DFT results

Task: estimate the LAK with a full core hole on r2SCAN geometries result for an O atom (neighbours Ga at 1.92 Å (which has 5 O), Zn at 1.92 Å (3 O), Zn at 1.97 Å (4 O); 3.32 Å from the defect) at an O vacancy (charge 0; the missing O was bonded to 1 In, 1 Ga and 2 Zn; nearest metals Ga at 1.8 Å, In at 2.3 Å, Zn at 2.5 Å, Zn at 2.5 Å and Zn at 3.2 Å) in amorphous form of InGaZnO4 (1 eV broadening, energies calibrated against the measured ZnO peak) (remark: not checked against measurements; a learned potential made the glass).
Answer: O K-edge absorption cross section at the 1st of 2 peaks 1.12 Mb and peak absorption cross section at the oxygen K edge (2nd peak out of 2) 0.64 Mb